Simulation summary

When an SnS-type monolayer of SnSe (at +4% biaxial strain, relaxed from a polar start) is calculated with r2SCAN+rVV10 (remark: not checked against measurements), the lattice constant along the armchair direction is 4.661 angstrom, the zigzag lattice constant is 4.343 angstrom, the thickness from atomic positions (z$_{max}$ − z$_{min}$) is 2.84 angstrom, the polar displacement of the metal atoms along the armchair direction is 0.509 angstrom, the 2D polarisation P$_{∥}$ parallel to the layer is 335 pC/m and the effective charge from the dipole moment per metal atom divided by its polar displacement is 4.2 e. We ran r2SCAN+rVV10 on an SnS-type monolayer of SnS (relaxed from a polar start) (remark: not checked against measurements) and found that its lattice constant along the armchair direction is 4.336 angstrom, its zigzag lattice constant is 3.965 angstrom, its thickness from atomic positions (z$_{max}$ − z$_{min}$) is 2.97 angstrom, its polar displacement of the metal atoms along the armchair direction is 0.427 angstrom, its 2D polarisation P$_{∥}$ parallel to the layer is 343 pC/m and its effective charge from the dipole moment per metal atom divided by its polar displacement is 4.3 e. When the SnS-type SnTe monolayer (relaxed from an initially polar configuration at a biaxial strain of -4%) is calculated with r2SCAN+rVV10 (remark: not checked against measurements; it has no polar well), the lattice constant along the armchair direction is 4.421 angstrom, the zigzag lattice constant is 4.321 angstrom, the thickness from atomic positions (z$_{max}$ − z$_{min}$) is 3.20 angstrom, the polar displacement of the metal atoms along the armchair direction is 0.001 angstrom, the armchair 2D stress σ$_{ac}$ (positive = tensile) is -2.78 N/m and the zigzag component of the 2D stress (tension taken as positive) is -3.34 N/m. We ran DFT (LDA) on the SnS-type GeS monolayer (relaxed from an initially polar configuration at a biaxial strain of +2%) (remark: not checked against measurements) and found that its lattice constant along the armchair direction is 4.044 angstrom, its zigzag lattice constant is 3.789 angstrom, its thickness from atomic positions (z$_{max}$ − z$_{min}$) is 2.41 angstrom, its polar displacement of the metal atoms along the armchair direction is 0.379 angstrom, its 2D polarisation P$_{∥}$ parallel to the layer is 368 pC/m and its effective charge from the dipole moment per metal atom divided by its polar displacement is 4.6 e. When an SnS-type monolayer of GeSe (at +4% biaxial strain, relaxed from a polar start) is calculated with r2SCAN+rVV10 (remark: not checked against measurements), the lattice constant along the armchair direction is 4.800 angstrom, the zigzag lattice constant is 3.923 angstrom, the thickness from atomic positions (z$_{max}$ − z$_{min}$) is 2.58 angstrom, the polar displacement of the metal atoms along the armchair direction is 0.696 angstrom, the 2D polarisation P$_{∥}$ parallel to the layer is 472 pC/m and the effective charge from the dipole moment per metal atom divided by its polar displacement is 4.0 e.